## Ag6Zn6Sn (Immm)
r²SCAN results
nearest neighbours (Zn–Zn): 2.56 Å
nearest neighbours (Ag–Zn): 2.75 Å
nearest neighbours (Ag–Sn): 3.04 Å

## ZrRhPd (Cm)
r²SCAN results
nearest neighbours (Zr–Rh): 2.71 Å
nearest neighbours (Zr–Pd): 2.73 Å
nearest neighbours (Pd–Pd): 2.79 Å